Calculations on NaMo$_3$Re$_3$Te$_6$Se$_2$ (space group R3) (carriers: holes, per-atom: 0.1) with PBEsol yield a superconducting critical temperature T$_c$ at a hole concentration of 0.1 per atom of 18.8 K, a superconducting transition temperature from anisotropic theory with 0.1 holes per atom of 19.2 K, an e-ph coupling parameter with 0.1 electrons removed per atom of 1.65 and a ħω_log at a doping level of 0.1 holes per atom of 11.2 meV.

With PBEsol, we obtain for RuAsSe (space group P21/c) (carriers: holes, per-atom: 0.1) a superconducting critical temperature T$_c$ at a hole concentration of 0.1 per atom of 4.6 K, a superconducting transition temperature from anisotropic theory with 0.1 holes per atom of 5.1 K, an e-ph coupling parameter with 0.1 electrons removed per atom of 0.59 and a ħω_log at a doping level of 0.1 holes per atom of 19.5 meV.

Calculations on AlSb (aluminum antimonide) (space group P$\bar{4}$2$_1$m) (carriers: holes, per-atom: 0.1) with PBEsol yield a superconducting critical temperature T$_c$ at a hole concentration of 0.1 per atom of 15.6 K, a superconducting transition temperature from anisotropic theory with 0.1 holes per atom of 15.6 K, an e-ph coupling parameter with 0.1 electrons removed per atom of 1.80 and a ħω_log at a doping level of 0.1 holes per atom of 7.9 meV.

With PBEsol, we obtain for AgGaSi$_2$P$_4$ (space group I$\bar{4}$) (carriers: holes, per-atom: 0.1) a superconducting critical temperature T$_c$ at a hole concentration of 0.1 per atom of 5.1 K, a superconducting transition temperature from anisotropic theory with 0.1 holes per atom of 5.2 K, an e-ph coupling parameter with 0.1 electrons removed per atom of 0.72 and a ħω_log at a doping level of 0.1 holes per atom of 13.7 meV.